Computed values

wurtzite AlN in P6_3mc, no. 186, Zr_Al-Zr_Al by DFT-HSE06 → E_bind (E_F at the VBM, > 0 is attractive) -0.55 eV, E_bind (E_F at midgap, > 0 is attractive) -0.55 eV, E_bind (E_F at the CBM, > 0 is attractive) 1.34 eV, E_bind (neutral pair from neutral constituents, > 0 is attractive) 1.12 eV
wurtzite GaN in P63mc, Li on Ga's site next to S on N's site by DFT-r2SCAN → E_bind ((Li_Ga–S_N)^• from Li_Ga^× + S_N^•, > 0 is attractive) 0.98 eV, E_bind ((Li_Ga–S_N)^× from Li_Ga′ + S_N^•, > 0 is attractive) 1.30 eV, E_bind ((Li_Ga–S_N)′ from Li_Ga′′ + S_N^•, > 0 is attractive) 1.67 eV